Calculated properties

Compound  System  Functional  Remark  Result
an adlayer of CHC on Mo(110)  1.12 nm² cell  RPBE//rev-vdW-DF2  -  E_f per adsorbate at 0.9 nm⁻² (average, referenced to CH4(g) and H2(g)) 1.72 eV; E_f per adsorbate at 1.8 nm⁻² (average, referenced to CH4(g) and H2(g)) 1.68 eV; E_f per adsorbate at 2.7 nm⁻² (average, referenced to CH4(g) and H2(g)) 1.69 eV; E_f per adsorbate at 3.6 nm⁻² (average, referenced to CH4(g) and H2(g)) 1.70 eV; E_f per adsorbate at 4.5 nm⁻² (average, referenced to CH4(g) and H2(g)) 1.87 eV; E_f per adsorbate at 5.3 nm⁻² (average, referenced to CH4(g) and H2(g)) 2.00 eV
H-covered CoSi2(110) surface with Co/Si termination (atomic H adlayer)  1.21 nm² surface supercell  optB88-vdW//rev-vdW-DF2  not checked against measurements; lies above a mixture of thinner and denser layers in rev-vdW-DF2  ΔEf per adsorbate at 2.5 nm^-2 vs. H2(g), mean -0.24 eV